DFT results

We ran vdW-DF2 on tBuNH2 adsorbed on bare Ir(111) (coverage 0.98 per nm², intact) (remark: the same calculation in r2SCAN+rVV10 missed its lab check) and found that its ΔE_ads (negative means binding) is -1.10 eV.
When SiCl4 adsorbed on fluorinated rutile GeO2(110) with 5.6 terminal and 5.6 bridging F per nm² (adsorbed without dissociation, 0.93/nm²) is calculated with ωB97M-V//r2SCAN+rVV10 (remark: not checked against measurements; depends on the slab's thickness), the ΔE_ads (negative means binding) is -0.41 eV.
When AlMe2(OiPr) adsorbed on hydroxylated anatase TiO2(001), with 4.7 terminal OH per nm² (coverage 0.78 per nm², intact) is calculated with rev-vdW-DF2//r2SCAN+rVV10 (remark: not checked against measurements; the real surface's reconstruction is left out; counts from the monomer, though the vapour can be largely dimers), the ΔE_ads (negative means binding) is -1.98 eV.
When TiCl4 on p(2×2)-O/Ru(0001), 0.25 ML O in hcp hollows (adsorbed without dissociation, 0.99/nm²) is calculated with vdW-DF2 (remark: not checked against measurements; partly dissociated, with a bond stretched by over 18%; at best metastable, as a reacted form is lower in r2SCAN+rVV10; a bond of the surface opens), the ΔE_ads (negative means binding) is -1.59 eV.
We ran r2SCAN+rVV10//rev-vdW-DF2 on MoO2F2(ads) on Mo(321) (remark: the same calculation in rev-vdW-DF2 missed its lab check; some starts fell apart, so it may be short-lived) and found that its binding energy to the surface (negative if bound) is -5.87 eV and its E_f (vs. Mo(s), HF(g), H2O(g), H2(g)) is -6.10 eV.
We ran RPBE-D3//r2SCAN+rVV10 on CH3I adsorbed on α-cristobalite SiO2(101) with 4.9 single silanols per nm² (coverage 0.61 per nm², intact) (remark: the same calculation in r2SCAN+rVV10 missed its lab check) and found that its ΔE_ads (negative means binding) is -0.39 eV.
We ran vdW-DF2 on HNEtMe adsorbed on bare W(110) (adsorbed without dissociation, 0.88/nm²) (remark: the same calculation in r2SCAN+rVV10 missed its lab check) and found that its ΔE_ads (negative means binding) is -1.00 eV.
When acetic acid adsorbed on bare hexagonal La2O3(0001) (adsorbed without dissociation, 0.83/nm²) is calculated with RPBE-D3//r2SCAN+rVV10 (remark: at best metastable, as a reacted form is lower in r2SCAN+rVV10), the ΔE_ads (negative means binding) is -0.40 eV.
We ran r2SCAN+rVV10 on EtI adsorbed on β-Si3N4(0001) with 6.0 F and 6.0 NH per nm² (coverage 0.67 per nm², intact) (remark: not checked against measurements) and found that its ΔE_ads (negative means binding) is -0.45 eV.
When H2S adsorbed on the hydroxylated monoclinic ZrO2 (-111) surface (4.5 bridging OH/nm²) (adsorbed without dissociation, 0.75/nm²) is calculated with ωB97M-V//r2SCAN+rVV10 (remark: not checked against measurements; at best metastable, as a reacted form is lower in r2SCAN+rVV10), the ΔE_ads (negative means binding) is -0.71 eV.
When CO2 on Rh(111) with 6.0 preadsorbed O atoms per nm² (in-plane cell area 1.01 nm²) is calculated with r2SCAN+rVV10//rev-vdW-DF2 (remark: the same calculation in rev-vdW-DF2 missed its lab check on clean surfaces; the slab's lower magnetic state isn't used), the binding energy to the surface (negative if bound) is -0.44 eV and the ΔE_ads relative to the clean surface (positive = weaker adsorption) is -0.17 eV.
We ran r2SCAN+rVV10 on HfCl4 on hydroxylated bixbyite In2O3(111) with 3.4 bridging OH per nm² (adsorbed without dissociation, 0.56/nm²) (remark: not checked against measurements; at best metastable, as a reacted form is lower in r2SCAN+rVV10; a bond of the surface opens) and found that its ΔE_ads (negative means binding) is -3.09 eV.
When InMe3 adsorbed on amorphous Al2O3 with 7.2 F per nm² (adsorbed without dissociation, 0.90/nm²) is calculated with ωB97M-V//r2SCAN+rVV10 (remark: not checked against measurements; one small patch, and a learned potential made the glass; the surface is metastable, as it has a lower form; at best metastable, as a reacted form is lower in r2SCAN+rVV10; a bond of the surface opens), the ΔE_ads (negative means binding) is -0.93 eV.
We ran r2SCAN+rVV10 on OH adsorbed on the clean m-HfO2(-111) surface (adsorbed without dissociation, 0.76/nm²) (remark: not checked against measurements) and found that its ΔE_ads (negative means binding) is -2.02 eV.
When BH3/Co(0001), clean surface (adsorbed without dissociation, 1.19/nm²) is calculated with r2SCAN+rVV10 (remark: this method missed its lab check; counts from the monomer, though the vapour can be largely dimers), the ΔE_ads (negative means binding) is -2.41 eV.
We ran rev-vdW-DF2//r2SCAN+rVV10 on NiCp2 adsorbed on Si(100)-(2×1), with one OH and one H on each dimer, and every OH on the same side of the row (adsorbed without dissociation, 0.85/nm²) (remark: not checked against measurements; at best metastable, as a reacted form is lower in r2SCAN+rVV10) and found that its ΔE_ads (negative means binding) is -0.54 eV.